crystal; case; theory; remark; result
amorphous InGaZnO4 (cooled at 270 K/ps); "O atom (bonded to 1 In, 1 Ga and 2 Zn; 3.63 Å from the defect) at an O vacancy (charge 0; the missing O was bonded to 2 In and 1 Ga; nearest metals Ga at 1.1 Å, In at 2.0 Å, In at 3.0 Å, Zn at 3.2 Å and In at 3.6 Å)"; LAK on r²SCAN geometries; "such values missed their lab check; a learned potential made the glass; includes a lasting rearrangement of the glass; the sign means little, as η is near 1"; ¹⁷O quadrupole coupling C_Q (eQV_zz/h) 2.69 MHz
SiH2(NMe2)2 adsorbed on Si(100)-(2×1), with one OH and one H on each dimer, and every OH on the same side of the row; coverage 0.85 per nm², intact; r²SCAN+rVV10; -; "shortest H-bond distance r(H···N), surface O-H donor 1.79 Å; largest Δd(Si-N) on adsorption 0.026 Å; largest Δd(C-N) on adsorption 0.022 Å"
bare Cu(111); inhibitor layer of methoxytrimethylsilane (bound by SiMe3(OMe) → SiC4H11O* + ½ H2), 1.48 nm² cell; rev-vdW-DF2//r²SCAN+rVV10; "r2SCAN+rVV10 missed its lab check on layers' densities and losses; the full layer is bonded otherwise than a lone molecule; the full layer is unfavourable at 200 °C and 100 Pa; this layer may not form"; "differential adsorption reaction energy per molecule, 2 → 2.7 molecules/nm² (negative = exothermic) 0.25 eV; differential adsorption reaction energy per molecule, 2.7 → 3.4 molecules/nm² (negative = exothermic) 1.39 eV"
non-crystalline Ta2O5 with 4.7 surface OH groups per square nanometer; "reaction [C2H5O]* + Ru(EtCp)2 → EtCp* + [C2H5O]Ru(EtCp) (Ru(EtCp)2 = bis(ethylcyclopentadienyl)ruthenium) at a full inhibitor layer of ethanol (bound by EtOH + OH* → C2H5O* + H2O; 4.7 per nm²), less one molecule per cell,, 1.27 nm² cell"; ωB97M-V//r²SCAN+rVV10; "not checked against measurements; one patch of a glass that a learned potential made; the slab has a lower form"; reaction energy to the fully separated products, referenced to the separated reactants 2.64 eV
corundum Al2O3; stress-free, space group R-3c; r²SCAN+rVV10; "not checked against measurements; the corundum cell's phonons weren't tested"; "avg. bond distance for Al 1.899 Å; ECoN(Al) 5.8"
gaseous Ru(MeCp)H⁻; doublet, anion of: hydrido(methylcyclopentadienyl)ruthenium; ωB97X-D3(BJ); a ground state's spin is unsure; "smallest ruthenium–carbon internuclear separation (central atom to ligand) 2.091 Å; largest Ru–C separation between centre and ligand 2.289 Å; center–ligand internuclear distance R(Ru–H) 1.727 Å; H-Ru-MeCp angle 138 degrees"
hydroxylated monoclinic HfO2(-111), with 2.3 terminal OH and 2.3 bridging OH per nm²; reaction O-H* + HfI4 → O-HfI3* + HI (first ligand exchange), 1.31 nm² cell; r²SCAN+rVV10; -; "zero-point vibrational contribution to the energy of the activated complex, relative to the separated reactants -0.15 eV; zero-point energy correction to the reaction energy from the separated reactants to the separated products -0.15 eV"
elementary step CH3C(C)CHC(C)CH2* + * → CH3C(C)CHC(C)CH* + H* on Ru(0001); -; rev-vdW-DF2; not checked against measurements; surface reaction energy ΔE, each adsorbate in its own cell 0.22 eV